DFT results

- Ni0.875Ge0.125O in Fm-3m, random alloy: HSE calculated bandgap 2.25 eV
- cristobalite-type germanium dioxide in P4_12_12, arsenic incorporated on the germanium sublattice (AsGe): HSE transition level (+/-) above Ev 4.09 eV, transition level (+/-) below Ec 1.36 eV
- LiYbAlF6 in P-31c: r²SCAN volume 11.9 A^3/atom
- C18H12F4MnN2O6 in P-1, (1-10) surface, ending in half a plane of H over H, 2 O (out of CO2), F (out of CF), C (out of CH) and C, from the bulk band edges: r²SCAN+rVV10 CBM depth below vacuum 3.69 eV
- Cd2ZnSe3 in Imm2, vacancy on the zinc sublattice (VZn): r²SCAN+rVV10 with HSE06 band edges double acceptor level (-/2-) above Ev 0.87 eV, double acceptor level (-/2-) below Ec 0.84 eV
- Y3Ir2PdIn2Sn in Amm2, (131) surface, ending in 2 Ir over 2 Y and, on the other side, ending in PdIn over Y: r²SCAN average surface formation energy 1.16 J/m², average tensile surface stress (τ11 + τ22)/2 1.3 N/m
- 2H-aluminum nitride, iron interstitial (Fe_i): r²SCAN with HSE06 band edges acceptor level (0/-) above Ev 5.51 eV, acceptor level (0/-) below Ec 0.08 eV
- GaAl3N4 in Pm, (011) surface, ending in Al2N2 over GaAlN2, from the bulk band edges: HSE CBM depth below vacuum 1.71 eV
- La2Pd3AuSn2 in P3m1, (10-11) face, outermost layer Sn, subsurface La: r²SCAN workfunction 3.59 eV
- AgAuTeSe3 in P21/m, F on Se's site, site 2e at 0.4 0.25 0.35, in the growth that favours it most: r²SCAN+rVV10 with HSE06 band edges defect formation energy at the valence band maximum (q = +1) 1.82 eV, defect formation energy at the valence band maximum (q = 0) 1.89 eV, defect formation energy at the valence band maximum (q = -1) 2.24 eV
- AgNiSbS3 in P2_12_12_1, tellurium incorporated on the antimony sublattice (TeSb): r²SCAN with HSE06 band edges zero-phonon line for hole capture in charge state 0 0.99 eV, E_rel (h⁺ capture at q = 0) 0.14 eV, mean phonon energy ħω for hole capture at q = 0 20 meV, Huang–Rhys factor (lower bound) for hole capture in the 0 charge state 6.9, classical barrier for nonradiative hole capture in charge state 0 1.33 eV, emission peak energy for radiative hole capture in charge state 0 0.86 eV
- monoclinic gallium oxide, carbon incorporated on the oxygen sublattice adjacent to carbon incorporated on the oxygen sublattice (CO–CO): HSE (remark: C_O–C_O(+6) may not be converged; the host may rearrange around C_O–C_O(+6); the host may rearrange around C_O(+2)) Eb (positive = bound) for C_O²⁺ + C_O⁴⁺ ⇌ (C_O–C_O)⁶⁺ -1.23 eV
- La3AlO6 in Cmc2_1, vacancy on the oxygen sublattice (VO), Wyckoff site 8b, x = 0.16, y = 0.01, z = 0.27: r²SCAN with HSE06 band edges zero-phonon line for hole capture in charge state +1 3.43 eV, E_rel (h⁺ capture at q = +1) 0.90 eV, mean phonon energy ħω for hole capture at q = +1 45 meV, Huang–Rhys factor (lower bound) for hole capture in the +1 charge state 20.2, classical barrier for nonradiative hole capture in charge state +1 1.78 eV, emission peak energy for radiative hole capture in charge state +1 2.53 eV
- Ca2NiWO6 in P2_1/c: r²SCAN+U convex hull distance ΔE_hull 0.0 meV/atom, mass per unit volume 6.05 g cm⁻³
- RbKS in Pnma, K and Rb on each other's sites, charge: 0: r²SCAN+rVV10 formation energy of a close antisite pair 0.20 eV
- La2ZnTiO6 (lanthanum zinc titanate) in P2_1/c, vacancy on the lanthanum sublattice (VLa): r²SCAN with HSE06 band edges (remark: further charges may be stable) double donor level (2+/+) above Ev 0.88 eV, double donor level (2+/+) below Ec 3.81 eV, transition level (+/3-) above Ev 0.91 eV, transition level (+/3-) below Ec 3.78 eV